reaction HMe-amd* → Me-amd* + H* on Ni/Si-terminated NiSi(111), HMe-amd: N,N'-dimethylacetamidine, Me-amd: N,N'-dimethylacetamidinate by harmonic transition-state theory on rev-vdW-DF2 (remark: this method missed its lab check on barriers) => log10 kf(200 °C) in s⁻¹ 7.7, log10 kf(300 °C) in s⁻¹ 8.7, log10 kf(400 °C) in s⁻¹ 9.4, log10 of the reverse rate coefficient in s⁻¹ per surface site at 300 °C, for unit coverages of the reacting species 4.5, common logarithm of the reaction probability per molecule striking the surface from the gas at 300 °C 0.0
electron-induced dipolar dissociation of gaseous Sc(NH₂)₂ into Sc(NH₂)⁺ and NH₂⁻ by CCSD(T)//ωB97X-D3(BJ) (remark: not checked against measurements) => 0 K thermochemical limit for the reaction 9.61 eV
cation-codoped polar orthorhombic ZrO₂ containing Lu (3.12% of cation sites) and Ta (3.12% of cation sites), no applied stress, one quasirandom Zr₃₀LuTaO₆₄ supercell, single-domain homogeneous reversal by way of the T phase (P4_2/nmc) by r2SCAN+rVV10 (remark: not checked against measurements) => activation barrier for ferroelectric switching 41.1 meV per formula unit, energy difference between the reversed and initial states at fixed dopant positions -1.3 meV per formula unit, Psp (half the switching charge along c) 53.5 μC/cm²
substitutional P on the Se site in a freestanding puckered GeSe monolayer by r2SCAN+rVV10 + spin-orbit coupling (remark: depends on the cell's size; such values missed their lab check) => trap level Et − Ev (+/0) -0.11 eV, trap depth Ec − Et (+/0) 1.68 eV, charge-state transition energy E(+1/0) on the absolute vacuum scale -5.08 eV
gas-phase dissociative ionization e⁻ + Ru(cod)(CO)2 → Ru(cod)(CO) + CO⁺ + 2 e⁻, cod: 1,5-cyclooctadiene by ωB97M-V//ωB97X-D3(BJ) (remark: not checked against measurements) => 0 K thermochemical limit for the reaction 15.90 eV
bare W(110), reacted NF3 (split into N (on W) and 3 × F (on W)), coverage 0.88 per nm² by r2SCAN on r2SCAN+rVV10 geometries (remark: other products may be lower) => WF after adsorption 5.02 eV
elementary step HI* + O* → OH* + I* on RhAl(110) with mixed Al/Rh termination by optB88-vdW//rev-vdW-DF2 (remark: not checked against measurements) => reaction energy with each species adsorbed separately -1.38 eV
amorphous HfO2 with 6.7 OH per nm², reaction Hf(NMe2)4 → HfC8H24N4(H)* (in which the surface's O-H bond parts, with what it took from the surface in brackets; Hf(NMe2)4 = tetrakis(dimethylamido)hafnium) at a full inhibitor layer of aniline (bound by aniline + OH* → C6H6N* + H2O; 4.2 per nm²), less one molecule per cell,, 1.19 nm² cell by ωB97M-V//r2SCAN+rVV10 (remark: not checked against measurements; one patch of a glass that a learned potential made) => ΔEr for forming the adsorbed products from the non-interacting reactants -1.45 eV
RuO(CH₃)F₃* fragmentation step giving RuOF₃* + CH₃* on an Ru(0001) slab by harmonic transition-state theory on r2SCAN+rVV10//rev-vdW-DF2 (remark: the same calculation in rev-vdW-DF2 missed its lab check on barriers; further bonds break past the saddle) => log10 kf(200 °C) in s⁻¹ 7.6, log10 kf(300 °C) in s⁻¹ 8.7, log10 kf(400 °C) in s⁻¹ 9.5, log10 of the reverse rate coefficient in s⁻¹ per surface site at 300 °C, for unit coverages of the reacting species 3.4
TaP (I4₁md, no. 109), free-standing [100] NW (diameter 0.98 nm), wire stoichiometry Ta₈P₈, 16 atoms in the 1D unit cell, temperature 300 K, axial current flow by r²SCAN (remark: not checked against measurements; magnetic here, unlike the bulk, perhaps spuriously) => ballistic Landauer conductance 1.73 G₀, area-specific ballistic conductance G_bal/A 0.177 ×10¹⁵ S/m², per-area ballistic conductance ratio (G/A)/(G/A)_bulk 3.47, relative conductivity σ/σ_bulk (constant-τ approximation, same τ for both) 1.42, majority-spin ballistic conductance fraction G_maj/(G_maj + G_min) 62 %
ring cleavage of surface-bound cyclo[CCCCHCHCH] to give the open-chain species CCHCHCHCC* on Ir(211) by RPBE//rev-vdW-DF2 => activation energy (Ea) relative to the adsorbed reactant state 1.16 eV
amorphous In-Ga-Zn-O (In:Ga:Zn = 1:1:4), In atom (with a share of the trapped electrons; neighbours O at 2.10, 2.20, 2.30 and 2.42 Å; nearest metal Zn at 2.58 Å; 3.84 Å from the defect) at interstitial H (charge -1; as a hydroxyl; nearest metals Zn at 2.4 Å, Zn at 2.5 Å, Ga at 2.5 Å, Ga at 2.8 Å and In at 3.2 Å) by r²SCAN (remark: such values missed their lab check, which had only other elements; a learned potential made the glass; it may ionize in a larger cell; metals trap two of the electrons, and in HSE06 such forms are almost never as stable as charge +1; includes a lasting rearrangement of the glass) => QCC C_Q for In-115 -279 MHz, η (EFG) 0.30
N DB with two Si back bonds and one Al back bond near the Si₃N₄/Al₀.₂₅Ga₀.₇₅N interfaces on the polar faces, 1.2 Å into the amorphous Si3N4 from interface 1, the metal face, (0001), of Al0.25Ga0.75N against Si3N4, total charge +1, reaction: N-H + H on an anion → bare N + H2 by r²SCAN (remark: one path at one site in one model; an end point may not be fully relaxed; the end is hardly a minimum; more than one step, with one saddle converged; a lower spin state wasn't relaxed; no saddle lies above both ends; not checked against measurements) => reverse activation energy 0.00 eV
elementary step P2_ads → 2 P_ads at the Si-terminated TaSi₂(101̄2) surface by rev-vdW-DF2 (remark: this method missed its lab check; the surface itself rearranges) => activation energy (Ea) relative to the adsorbed reactant state 0.61 eV
AlN(101̄0) with each surface Al terminated by one F and each surface N by one H, etch step *AlF + HF(g) → *AlF-F + H (on 1 N) (HF splitting its H-F bond), cell area 0.93 nm² by rev-vdW-DF2//r2SCAN+rVV10 (remark: not checked against measurements) => energy of adsorption before reaction (negative = favourable) -0.46 eV, ΔE (separated reactants → product) 0.17 eV
first transition state of Y-O bond breaking in the aqueous etching of Y₂O₃ by HCl (modeled with the Y(OH)₂(H₂O)-OY(OH)₂(H₂O) cluster), 3 further explicit waters, etchant at 1 mol/L, its parts already together, a path on which the metal first binds the new group; at this point: Y-Cl forms by ωB97M-V/SMD//B3LYP-D4 => Wiberg bond index (WBI) for the Y-O bond to the departing group 0.42, central Y atomic charge (IAO) 1.34 e, IAO partial charge of the leaving oxygen atom -0.85 e, Wiberg index for the partially formed Y-Cl bond 0.19
vacuum-separated ZrO₂ (011) slab containing 8 cation planes and constructed from the non-centrosymmetric orthorhombic structure (space group Pca2_1), polar along c, added OH⁻/H⁺ ion pairs at 2 per 38 Å² cell, anion on the positive face and cation on the negative by r2SCAN on r2SCAN+rVV10 geometries (remark: not checked against measurements; includes the effect of the field from its faces' net charge; rough, as the bare film leaves this phase) => energy of reaction of the pristine film with H₂O, per charge pair formed on its faces (negative if exothermic) -0.760 eV
Sn-for-N substitution in a suspended h-BN monolayer by dielectric-dependent range-separated hybrid r2SCAN (remark: such values missed their lab check) => trap level Et − Ev (+/0) 2.40 eV, charge-state transition energy E(+1/0) on the absolute vacuum scale -5.45 eV, trap level Et − Ev (0/-) 4.90 eV, charge-state transition energy E(0/-1) on the absolute vacuum scale -2.95 eV
GaAs, Sn–vacancy pair moving on the Ga sublattice, path: the lowest for long-range travel, charge -2 by r²SCAN => diffusion energy barrier 2.16 eV
B-doped wurtzite Al₀.₇₅Sc₀.₂₅N with B on 2.08% of cation sites, 0 GPa, Al₃₅Sc₁₂BN₄₈ quasirandom supercell, single configuration by LDA (remark: not checked against measurements) => a lattice parameter 3.194 Å, c 4.917 Å
wurtzite Al0.75Sc0.25N with Mg on 4.17% of the cation sites and Zr on 4.17% of the cation sites, stress-free, one quasi-random Al32Sc12Zr2Mg2N48 cell by r2SCAN+rVV10 => CN_eff(Al) 4.0, d_mean(Al), bond length 1.904 Å, CN_eff(Zr) 4.0, d_mean(Zr), bond length 2.057 Å, CN_eff(Sc) 4.0, d_mean(Sc), bond length 2.079 Å
OH-terminated anatase TiO₂(001) with 4.7 terminal OH groups per nm², reaction O-H* + SiCl4 → O-SiCl3* + HCl (first ligand exchange), 1.28 nm² supercell by r2SCAN+rVV10 => Si-O bond length of the newly formed bond in the product 1.62 Å
amorphous In-Ga-Zn-O (In:Ga:Zn = 2:3:1), O atom (bonded to 1 In and 2 Ga at 1.82 to 2.18 Å), melt-quench model no. 1, without defects by r2SCAN with semicore states (remark: such values missed their lab check; a learned potential made the glass) => ¹⁷O QCC (C_Q) 4.66 MHz
gaseous Ru(Me-amd)2(CO)2, name: dicarbonylbis(N,N'-dimethylacetamidinato)ruthenium by ωB97M-V//ωB97X-D3(BJ) => N 2p character of the vertically ionized orbital 72 %, Ru 4d character of the vertically ionized orbital 14 %, H 1s character of the vertically ionized orbital 8 %, RMS radius of the vertically ionized orbital 1.9 Å
transition state of the gas-phase reaction Al(CH3CH(CH3)O)(CH3)2 + SiH(OSiH3)3 → Al(Si(OSiH3)3)(CH3CH(CH3)O)(CH3) + CH4, singlet path; second reactant: a molecular model of a hydride; surface modeled: silica by ωB97X-D3(BJ) (remark: another of the model's groups binds in the highest saddle, which may lie too low) => r(Al–C) for the bond being broken 2.15 Å, Al-C Mayer bond order (breaking bond) 0.64, r(H–Si) for the bond being broken 1.87 Å, H-Si Mayer bond order (breaking bond) 0.50, incipient Al–Si bond distance 3.02 Å, forming-bond Al-Si Mayer BO 0.00
dissociative electron attachment to gas-phase HfH₂Cl₂ yielding HfH₂Cl⁻ + Cl by PBE0-D3(BJ)//ωB97X-D3(BJ) (remark: not checked against measurements) => 0 K thermochemical limit for the reaction 4.72 eV
InGaZnO4 (P2/m), N on O's site next to Sn on In's site, Ga and Zn ordered in rows, charge 0, on the O site with 1 Ga at 1.94 Å and 3 In at 2.21 to 2.23 Å and the In site with 6 O at 2.17 to 2.23 Å, atom: N with 1 Ga at 1.92 Å, 1 Sn at 2.09 Å and 2 In at 2.17 to 2.18 Å, part of the defect by PBEsol ΔSCF on r2SCAN geometries (remark: such values missed their lab check) => N 1s XPS chemical shift vs. N on the O site (q = -1) 0.45 eV
pair of neutral S and Br atoms in vacuum, positive sign corresponds to δ+ on Br, lowest electronic state obtained by scalar-relativistic r2SCAN => μ(R = 1.1 Å) 0.93 D, μ(R = 1.2 Å) 0.95 D, μ(R = 1.3 Å) 1.02 D, μ(R = 1.4 Å) 1.10 D, μ(R = 1.5 Å) 1.16 D, μ(R = 1.6 Å) 1.17 D
the gas-phase dissociative ionization e⁻ + RuCpH(CO) → RuH(CO)⁺ + Cp + 2 e⁻ by ωB97M-V//ωB97X-D3(BJ) (remark: not checked against measurements) => 0 K thermochemical limit for the reaction 11.63 eV
the reaction C2* → 2 C* on Si-terminated HfSi(210) (axes b < c < a) by harmonic transition-state theory on rev-vdW-DF2 (remark: this method missed its lab check on barriers; the saddle has no imaginary mode on a rigid slab; the surface itself rearranges) => log10 kf(200 °C) in s⁻¹ -3.8, log10 kf(300 °C) in s⁻¹ -0.7, log10 kf(400 °C) in s⁻¹ 1.4
clean (111) facet of Cu, tetraisopropoxohafnium adsorbed on a full inhibitor layer of aniline (bound by aniline → C6H6N* + ½ H2; 5.4 per nm²), less one molecule per cell,, surface cell area 1.48 nm² by transition-state theory on optB88-vdW//r2SCAN+rVV10 (remark: not checked against measurements; with estimated vibrations) => Arrhenius E_des for intact molecular desorption at 250 °C 1.09 eV, log10 of the molecular desorption rate constant in s⁻¹ at 150 °C 6.9, log10 of the molecular desorption rate constant in s⁻¹ at 250 °C 9.4, log10 of the molecular desorption rate constant in s⁻¹ at 350 °C 11.1
F_i defect in amorphous In-Zn oxide, cation ratio In:Zn = 1:5, site where it relaxes to a fluoride ion in the -1 charge state, d(F–Zn) = 2.07, 2.10, 2.31 Å, EF = EC, μ_F = ½E(F₂) by DD-PBE0 (remark: a learned potential made the glass; not checked against measurements; one site in one model) => energy of formation for charge state -1 -2.83 eV